Computed values

compound & case & theory & remark & result \\
\hline
wurtzite-type ZnO(0001) with a hydroxyl coverage of 5.6 bridging OH per nm² & reaction O-H* + O-ZnMe* → (O)2Zn* + CH4 (later ligand exchange; following O-H* + ZnMe2 → O-ZnMe* + CH4; the grafted Zn is bonded to one O and one OH of the surface), calculated in a cell of 1.08 square nanometers & r²SCAN+rVV10 & this method missed its lab check on barriers; may be largely strain; the polar slab has an unscreened field & barrier height ΔE‡ 1.51 eV; reverse activation energy relative to the adsorbed products 0.69 eV \\
amorphous Si$_{2}$N$_{2}$O with 1.7 × 10¹⁴ NH$_{2}$/cm², 3.4 × 10¹⁴ OH/cm² and 3.4 × 10¹⁴ NH/cm² & etch step (*N)(*O)2Si(OH) + H2O(g) → (*N)(*O)Si(OH)2 + *OH (H2O breaking the Si-O back bond), Si site with initial Si-O bond lengths of 1.62, 1.63 and 1.63 Å and Si-N of 1.71 Å, cleavage of the 1.63 Å bond, 1.18 nm² surface cell & r²SCAN+rVV10 & this method missed its lab check on barriers; a higher saddle may lie on the way; its edge-sharing tetrahedra may be unusually reactive; one patch of a glass that a learned potential made; one site of one small amorphous model; the surface is metastable, as it has a lower form & activation energy from the adsorbed state 1.69 eV; barrier height relative to the separated reactants 0.68 eV; backward activation energy E$_{a}$,b 0.38 eV \\
(0001) face of alpha-quartz SiO$_{2}$ bearing 9.7 fluorine atoms per square nanometer & etch step (*O)SiF3 + H(g) → *O• + SiHF3(g) (H• breaking the last Si-O back bond, from the Si side; once the site has reacted with 1 HF), computational cell spanning 1.44 nm² in the surface plane & HSE06-D3(BJ)//r²SCAN+rVV10 with a ωB97M-V cluster correction & r2SCAN+rVV10 missed its lab check on barriers; a lower path may exist; its electronic state is in doubt; semilocal DFT tends to lower or remove radicals' barriers & activation energy from the adsorbed state 2.57 eV; barrier height relative to the separated reactants 2.60 eV; reverse activation energy relative to the adsorbed products 0.89 eV \\
H-Si(100) surface (2×1, 1 H on each dimer atom) & etch step (*Si)2(*SiH)SiH + OH(g) → (*Si)2(*SiH)Si• + H2O(g) (OH• taking H), computational cell spanning 1.18 nm² in the surface plane & r²SCAN+rVV10 & this method missed its lab check on barriers; no saddle was found; semilocal DFT tends to lower or remove radicals' barriers & E$_{act}$ (measured from the beginning of the reaction pathway) 0.00 eV; overall barrier height (greatest energy of any state above any preceding one, desorption steps included) 0.26 eV \\
hydroxylated hexagonal La2O3(0001), with 10.0 OH per nm² & etch step *La + *OH + HF(g) → *La-F + H2O(g) (HF turning OH into H2O), 1.20 nm² cell & rev-vdW-DF2//r²SCAN+rVV10 & not checked against measurements; a higher saddle may lie on the way; the saddle covers only a later part of the step; the surface has many forms, and lower ones may exist; the surface is metastable, as it has a lower form & E$_{act}$ (measured from the beginning of the reaction pathway) 0.47 eV; barrier height relative to the separated reactants -1.17 eV \\
H-terminated Ge(111) with one H per top-layer Ge atom & etch step (*Ge)GeBr3 + Br(g) → *Ge• + GeBr4(g) (Br• breaking the last Ge-Ge back bond; once the site has reacted with 2 HBr), simulation cell with a 1.25 nm² cross-section parallel to the surface & r²SCAN+rVV10 & this method missed its lab check on barriers; a barrierless path may exist; its electronic state is in doubt; semilocal DFT tends to lower or remove radicals' barriers & activation energy from the adsorbed state 0.48 eV; reverse activation energy from the adsorbed products 1.99 eV; overall barrier height with desorption, max(E$_{j}$ − E$_{i}$) for state j after state i 0.48 eV \\
hydroxylated β-Ga$_{2}$O$_{3}$(010), with 5.8 terminal OH and 5.8 bridging OH per nm² & reaction O-H* + Sn(NMe2)4 → O-Sn(NMe2)3* + HNMe2 (first ligand exchange), calculated in a cell of 1.37 square nanometers & RPBE//r²SCAN+rVV10 & r2SCAN+rVV10 missed its lab check on barriers; a lower path may exist & activation energy from the adsorbed state -0.20 eV; E$_{TS}$ relative to the separated reactants 1.00 eV; reverse activation energy relative to the adsorbed products 0.33 eV \\
4H-SiC(0001), with one H on each top Si atom & reaction Si-H* + WF6 → Si-WF5* + HF (ligand exchange on a hydrogen-ended surface), 0.98 nm² cell & rev-vdW-DF2//r²SCAN+rVV10 & not checked against measurements; a lower path may exist; on the hexagonally stacked one of this polytype's two terraces & activation energy from the adsorbed state 2.99 eV; E$_{TS}$ relative to the separated reactants 2.79 eV; reverse activation energy relative to the adsorbed products 0.42 eV; overall kinetic barrier (largest E$_{later}$ − E$_{earlier}$ over all pairs of states, counting desorption) 2.99 eV \\
Ge(111) surface with its remaining dangling bonds terminated by H & reaction I* + H* → HI(g) (recombinative desorption) at two neighbouring top atoms (Ge-I and Sn-H), cell cross-section 1.25 nm² parallel to the surface & rev-vdW-DF2//r²SCAN+rVV10 & r2SCAN+rVV10 missed its lab check on barriers; no saddle was found & forward reaction barrier, E$_{a}$,fwd 1.84 eV \\
otherwise H-covered AlN(0001)-2×2 with N adatoms & reaction SiH3* + H* → SiH4(g) (recombinative desorption) at an adatom and the nearest rest atom (N-SiH3 and Al-H), 1.00 nm² cell & RPBE//r²SCAN+rVV10 & r2SCAN+rVV10 missed its lab check on barriers & forward reaction barrier, E$_{a}$,fwd 2.76 eV; reverse activation energy from the adsorbed products 0.02 eV; overall kinetic barrier for reaction and desorption (largest cumulative climb between any state and a later one) 2.78 eV \\
TiN(111) with a full monolayer of NH in the next-layer N positions & reaction N-TiCl3* + NH3 + NH3 → N-TiCl2(NH2)* + NH3·HCl (co-reactant's ligand exchange; following N-H* + TiCl4 → N-TiCl3* + HCl; the grafted Ti is bonded to one N and two NH of the surface), cell cross-section 0.93 nm² parallel to the surface & rev-vdW-DF2//r²SCAN+rVV10 & r2SCAN+rVV10 missed its lab check on barriers; a higher saddle may lie on the way; the saddle covers only a later part of the step; the saddle covers only part of the step; the saddle may be that of another motion & activation energy from the adsorbed state 0.64 eV; transition state energy with respect to the isolated reactants -0.60 eV; reverse barrier from an intermediate 0.59 eV \\
α-Al$_{2}$O$_{3}$(0001), chlorinated, 5.1 terminal Cl plus 5.1 bridging OH per nm² & reaction O-H* + Zr(NMe2)4 → O-Zr(NMe2)3* + HNMe2 (first ligand exchange), cell cross-section 1.37 nm² parallel to the surface & rev-vdW-DF2//r²SCAN+rVV10 & r2SCAN+rVV10 missed its lab check on barriers; a higher saddle may lie on the way; a lower path may exist & activation barrier from an intermediate 3.48 eV; transition state energy with respect to the isolated reactants 1.05 eV; reverse barrier from an intermediate 2.74 eV \\
β-Si$_{3}$N$_{4}$(0001) surface with 6.0 NH$_{2}$/nm² and 6.0 NH/nm² & reaction N-H* + Al2Me6 → N-Al2Me5* + CH4 (first ligand exchange), calculated in a cell of 1.50 square nanometers & rev-vdW-DF2//r²SCAN+rVV10 & r2SCAN+rVV10 missed its lab check on barriers; a lower path may exist & activation energy from the adsorbed state 1.30 eV; E$_{TS}$ relative to the separated reactants 0.27 eV; reverse activation energy relative to the adsorbed products 1.16 eV \\
Ti(0001) clean surface & reaction WCl5 → WCl4* + Cl* (dissociative adsorption), cell cross-section 1.19 nm² parallel to the surface & r²SCAN+rVV10 & this method missed its lab check on barriers; no saddle was found; r2SCAN+rVV10's magnetism here may be an artefact; the barrier from the intact adsorbed state is unknown & ΔE‡ (from the start of the path) 0.00 eV \\
clean β2(2×4) reconstruction of InAs(001) & reaction Al(CH3)3(g) → Al(CH3)2* + CH3* (dissociative adsorption; Al(CH3)2 goes to the As atom and CH3 to the In atom) at a threefold atom at the trench's edge and the dimer atom that it bears (bare In and bare As), cell cross-section 2.96 nm² parallel to the surface & RPBE//r²SCAN+rVV10 & r2SCAN+rVV10 missed its lab check on barriers & activation energy from the adsorbed state 0.07 eV; transition state energy with respect to the isolated reactants 0.09 eV; ΔE‡_rev 0.11 eV \\
tetragonal SrTiO$_{3}$(001) (clean, SrO-terminated) & etch step PF3(g) → F (on 3 Sr and 1 Ti) + PF2 (on 1 O and 2 Sr), with the surface's Ti-O, Sr-O and Sr-O parted (PF3 breaking its P-F bond), simulation cell with a 1.21 nm² cross-section parallel to the surface & ωB97M-V//r²SCAN+rVV10 & not checked against measurements; the path starts from an adduct; the saddle covers only a later part of the step; the saddle may be that of another motion & ΔE‡ relative to the initial state 0.09 eV; TS energy relative to separated reactants -2.76 eV; overall barrier (largest rise from any state to a later one) 0.09 eV \\